crystal; symmetry; method; result
Ca₃Cu₂Pt₇; #166; r2SCAN; "Re(ε) at 633 nm -8.1; dielectric loss factor ε″ at 633 nm wavelength 23"
Mn3Cr2Si3O12; Ia-3d; r2SCAN+U; "main component V_zz of the EFG tensor at Mn -3.42 ×10²¹ V/m²; EFG asymmetry (Mn) 0.09; size of the Mn NMR quadrupolar coupling C_Q 27.3 MHz; frequency of the uppermost Mn NQR line 8.17 MHz; main component V_zz of the EFG tensor at Cr 0.40 ×10²¹ V/m²; EFG asymmetry (Cr) 0.00"